Q: What does r2SCAN give for triclinic BaCuF$_{8}$Na$_{2}$ (space group No. 2)?
A: The m$_{e}$* (DOS) is 18 m_0, the effective density of states at the conduction band edge at 300 K is 1.9e+21 per cm³, the E(next same-spin CB) − E(lowest CB) is 0.58 eV, the DOS effective mass m*$_{DOS}$ (holes) is 31 m_0, the VB effective density of states at 300 K is 4.2e+21 per cm³ and the ΔE to next VB (same spin) is 0.23 eV.

Task: estimate the r2SCAN+U result for hexagonal CaNiO$_{3}$ (space group No. 194).
Answer: m$_{e}$* (DOS) 4.7 m_0, effective density of states at the conduction band edge at 300 K 2.5e+20 per cm³, energy offset of the second conduction band from the first 0.00 eV, hole effective mass m$_{p}$* 1.5 m_0, DOS effective mass m*$_{DOS}$ (holes) 1.6 m_0 and VB effective density of states at 300 K 5.2e+19 per cm³

Task: estimate the r2SCAN+rVV10 result for Sr3Tm2UP6 (space group C2/m).
Answer: m$_{e}$* (DOS) 8.5 m_0, effective density of states at the conduction band edge at 300 K 6.2e+20 per cm³, energy offset of the second conduction band from the first 0.15 eV, hole effective mass m$_{p}$* 1.4 m_0, DOS effective mass m*$_{DOS}$ (holes) 3.5 m_0 and VB effective density of states at 300 K 1.6e+20 per cm³

Task: estimate the r2SCAN+rVV10 result for monoclinic Br$_{6}$CdRbRu (space group No. 5).
Answer: m$_{e}$* (DOS) 9.0 m_0, effective density of states at the conduction band edge at 300 K 6.8e+20 per cm³, E(next same-spin CB) − E(lowest CB) 0.00 eV, separation between the spin-up and spin-down conduction band minima 1.03 eV, hole effective mass m$_{p}$* 7.6 m_0 and DOS effective mass m*$_{DOS}$ (holes) 5.9 m_0

Q: What does r2SCAN+U give for monoclinic Ca$_{3}$Fe$_{6}$O$_{16}$Sn$_{2}$ (space group No. 6)?
A: The m$_{e}$* (DOS) is 3.8 m_0, the effective density of states at the conduction band edge at 300 K is 1.8e+20 per cm³, the E(next same-spin CB) − E(lowest CB) is 0.11 eV, the separation between the spin-up and spin-down conduction band minima is 0.16 eV, the hole effective mass m$_{p}$* is 2.4 m_0 and the DOS effective mass m*$_{DOS}$ (holes) is 3.5 m_0.

Task: estimate the r2SCAN+rVV10 result for spinel MgSe$_{4}$Y$_{2}$.
Answer: m$_{e}$* (DOS) 0.39 m_0, effective density of states at the conduction band edge at 300 K 6.2e+18 per cm³, energy offset of the second conduction band from the first 0.50 eV, hole effective mass m$_{p}$* 1.0 m_0, DOS effective mass m*$_{DOS}$ (holes) 2.3 m_0 and VB effective density of states at 300 K 8.8e+19 per cm³

Task: estimate the r2SCAN result for monoclinic Ge$_{13}$MnPSi$_{17}$ (space group No. 6).
Answer: m$_{e}$* (DOS) 0.51 m_0, effective density of states at the conduction band edge at 300 K 9.1e+18 per cm³, E(next same-spin CB) − E(lowest CB) 0.66 eV, hole effective mass m$_{p}$* 0.39 m_0, DOS effective mass m*$_{DOS}$ (holes) 0.69 m_0 and VB effective density of states at 300 K 1.4e+19 per cm³

Q: What does r2SCAN give for monoclinic AlGa$_{2}$InS$_{6}$ (space group No. 15)?
A: The m$_{e}$* (DOS) is 0.24 m_0, the effective density of states at the conduction band edge at 300 K is 3e+18 per cm³, the energy offset of the second conduction band from the first is 0.59 eV, the hole effective mass m$_{p}$* is 1.3 m_0, the DOS effective mass m*$_{DOS}$ (holes) is 4.6 m_0 and the VB effective density of states at 300 K is 2.4e+20 per cm³.

Q: What does r2SCAN+rVV10 give for C11H9FN2O2 (space group P-1)?
A: The m$_{e}$* (DOS) is 7.4 m_0, the effective density of states at the conduction band edge at 300 K is 5e+20 per cm³, the energy offset of the second conduction band from the first is 0.25 eV, the hole effective mass m$_{p}$* is 5.0 m_0, the DOS effective mass m*$_{DOS}$ (holes) is 4.9 m_0 and the VB effective density of states at 300 K is 2.7e+20 per cm³.

Q: What does r2SCAN+rVV10 give for triclinic C$_{4}$H$_{9}$N$_{4}$Sb (space group No. 2)?
A: The m$_{e}$* (DOS) is 1.6 m_0, the effective density of states at the conduction band edge at 300 K is 4.9e+19 per cm³, the energy offset of the second conduction band from the first is 0.28 eV, the hole effective mass m$_{p}$* is 11 m_0, the DOS effective mass m*$_{DOS}$ (holes) is 10 m_0 and the VB effective density of states at 300 K is 8.1e+20 per cm³.

Q: What does r2SCAN+rVV10 give for C18H13NO2 (space group P-1)?
A: The m$_{e}$* (DOS) is 9.6 m_0, the effective density of states at the conduction band edge at 300 K is 7.4e+20 per cm³, the energy offset of the second conduction band from the first is 0.33 eV, the hole effective mass m$_{p}$* is 6.1 m_0, the DOS effective mass m*$_{DOS}$ (holes) is 4.5 m_0 and the VB effective density of states at 300 K is 2.4e+20 per cm³.

Q: What does r2SCAN+rVV10 give for C18H18O5 (space group C2)?
A: The m$_{e}$* (DOS) is 6.8 m_0, the effective density of states at the conduction band edge at 300 K is 4.4e+20 per cm³, the energy offset of the second conduction band from the first is 0.06 eV, the hole effective mass m$_{p}$* is 4.5 m_0, the DOS effective mass m*$_{DOS}$ (holes) is 7.4 m_0 and the VB effective density of states at 300 K is 5.1e+20 per cm³.

Task: estimate the r2SCAN result for trigonal CSi (space group No. 156).
Answer: m$_{e}$* (DOS) 0.87 m_0, effective density of states at the conduction band edge at 300 K 2e+19 per cm³, energy offset of the second conduction band from the first 1.09 eV, hole effective mass m$_{p}$* 0.94 m_0, DOS effective mass m*$_{DOS}$ (holes) 2.3 m_0 and VB effective density of states at 300 K 8.6e+19 per cm³
Experiment gives CSi (phase not stated) a hole mass of 1 m_e.

Q: What does r2SCAN+U give for NaCr(SO4)2 (space group C2/m)?
A: The m$_{e}$* (DOS) is 15 m_0, the effective density of states at the conduction band edge at 300 K is 1.5e+21 per cm³, the E(next same-spin CB) − E(lowest CB) is 0.07 eV, the hole effective mass m$_{p}$* is 7.7 m_0, the DOS effective mass m*$_{DOS}$ (holes) is 9.2 m_0 and the VB effective density of states at 300 K is 7e+20 per cm³.

Task: estimate the r2SCAN result for trigonal NpO$_{6}$PdSr (space group No. 163).
Answer: m$_{e}$* (DOS) 9.3 m_0, effective density of states at the conduction band edge at 300 K 7.1e+20 per cm³, E(next same-spin CB) − E(lowest CB) 0.00 eV, separation between the spin-up and spin-down conduction band minima 0.05 eV, DOS effective mass m*$_{DOS}$ (holes) 33 m_0 and VB effective density of states at 300 K 4.8e+21 per cm³

Q: What does r2SCAN+rVV10 give for monoclinic Ag$_{2}$Br$_{6}$CaNa$_{2}$ (space group No. 12)?
A: The m$_{e}$* (DOS) is 0.32 m_0, the effective density of states at the conduction band edge at 300 K is 4.5e+18 per cm³, the energy offset of the second conduction band from the first is 1.85 eV, the hole effective mass m$_{p}$* is 2.8 m_0, the DOS effective mass m*$_{DOS}$ (holes) is 5.9 m_0 and the VB effective density of states at 300 K is 3.6e+20 per cm³.

Q: What does r2SCAN give for tetragonal BrF$_{2}$NaPb (space group No. 99)?
A: The m$_{e}$* (DOS) is 0.55 m_0, the effective density of states at the conduction band edge at 300 K is 1e+19 per cm³, the energy offset of the second conduction band from the first is 3.29 eV, the hole effective mass m$_{p}$* is 2.0 m_0, the DOS effective mass m*$_{DOS}$ (holes) is 12 m_0 and the VB effective density of states at 300 K is 1.1e+21 per cm³.

Q: What does r2SCAN+rVV10 give for monoclinic Cs$_{3}$SbS$_{4}$·H$_{2}$O (space group No. 14)?
A: The m$_{e}$* (DOS) is 0.93 m_0, the effective density of states at the conduction band edge at 300 K is 2.2e+19 per cm³, the energy offset of the second conduction band from the first is 0.21 eV, the hole effective mass m$_{p}$* is 16 m_0, the DOS effective mass m*$_{DOS}$ (holes) is 14 m_0 and the VB effective density of states at 300 K is 1.3e+21 per cm³.

Task: estimate the r2SCAN+rVV10 result for monoclinic GdI$_{6}$Na$_{3}$ (space group No. 5).
Answer: m$_{e}$* (DOS) 29 m_0, effective density of states at the conduction band edge at 300 K 4e+21 per cm³, E(next same-spin CB) − E(lowest CB) 0.03 eV, separation between the spin-up and spin-down conduction band minima 0.79 eV, hole effective mass m$_{p}$* 1.6 m_0 and DOS effective mass m*$_{DOS}$ (holes) 1.5 m_0

Q: What does r2SCAN give for orthorhombic NbO$_{6}$TlW (space group No. 74)?
A: The m$_{e}$* (DOS) is 1.4 m_0, the effective density of states at the conduction band edge at 300 K is 4.3e+19 per cm³, the energy offset of the second conduction band from the first is 0.02 eV, the hole effective mass m$_{p}$* is 2.2 m_0, the DOS effective mass m*$_{DOS}$ (holes) is 6.9 m_0 and the VB effective density of states at 300 K is 4.6e+20 per cm³.

Task: estimate the r2SCAN+rVV10 result for monoclinic ClHgO$_{4}$Tc (space group No. 12).
Answer: m$_{e}$* (DOS) 5.6 m_0, effective density of states at the conduction band edge at 300 K 3.4e+20 per cm³, energy offset of the second conduction band from the first 0.26 eV, hole effective mass m$_{p}$* 3.4 m_0, DOS effective mass m*$_{DOS}$ (holes) 6.9 m_0 and VB effective density of states at 300 K 4.6e+20 per cm³

Q: What does r2SCAN+rVV10 give for Sr2ZnAsP (space group P21/m)?
A: The m$_{e}$* (DOS) is 1.8 m_0, the effective density of states at the conduction band edge at 300 K is 6.3e+19 per cm³, the energy offset of the second conduction band from the first is 0.00 eV, the hole effective mass m$_{p}$* is 0.27 m_0, the DOS effective mass m*$_{DOS}$ (holes) is 0.47 m_0 and the VB effective density of states at 300 K is 8e+18 per cm³.

Task: estimate the r2SCAN+rVV10 result for triclinic C$_{21}$H$_{48}$N$_{3}$NaZn (space group No. 1).
Answer: m$_{e}$* (DOS) 2.4 m_0, effective density of states at the conduction band edge at 300 K 9.1e+19 per cm³, energy offset of the second conduction band from the first 0.32 eV, hole effective mass m$_{p}$* 3.3 m_0, DOS effective mass m*$_{DOS}$ (holes) 8.2 m_0 and VB effective density of states at 300 K 5.9e+20 per cm³

Q: What does r2SCAN give for rhombohedral Na$_{3}$Sc$_{3}$Se$_{8}$Zr (space group No. 166)?
A: The m$_{e}$* (DOS) is 1.2 m_0, the effective density of states at the conduction band edge at 300 K is 3.3e+19 per cm³, the energy offset of the second conduction band from the first is 0.02 eV, the hole effective mass m$_{p}$* is 0.56 m_0, the DOS effective mass m*$_{DOS}$ (holes) is 1.5 m_0 and the VB effective density of states at 300 K is 4.4e+19 per cm³.